Computed values

When CaCu2O4 in I41/a is calculated with strained cells' stresses (r2SCAN+U+rVV10), the AMSET input longitudinal modulus is 215 GPa.
We ran strained cells' stresses (r2SCAN) on Cu2HgSiTeS3 in Cm and found that its AMSET input longitudinal modulus is 104 GPa.
When Cd₂ZnSe₃ in Imm2 is calculated with strained cells' stresses (r2SCAN+rVV10), the AMSET input longitudinal modulus is 82 GPa.
We ran strained cells' stresses (r2SCAN) on Sr₃P₄ in Fdd2 (temperature: 900, bands: hse06, carriers: holes, doping: 19) and found that its AMSET input longitudinal modulus is 84 GPa.
We ran strained cells' stresses (r2SCAN) on Cu₂MgSiSe₂S₂ in C2 and found that its AMSET input longitudinal modulus is 112 GPa.
When chalcopyrite CuGaTe₂ (temperature: 300, bands: hse06, carriers: electrons, doping: 19) is calculated with strained cells' stresses (r2SCAN+rVV10), the AMSET input longitudinal modulus is 96 GPa.
When HgCd4Se5 in R3m is calculated with strained cells' stresses (r2SCAN+rVV10), the AMSET input longitudinal modulus is 73 GPa.
We ran strained cells' stresses (r2SCAN) on ordered In₀.₁₂₅Ga₀.₈₇₅As in F4̄3m and found that its AMSET input longitudinal modulus is 128 GPa.